crystal  symmetry  case  method  cleavage energy Ecl [J m-2]
BN (boron nitride)  P-6m2, no. 187  atomically thin sheet, 2-layer stack  LDA  0.16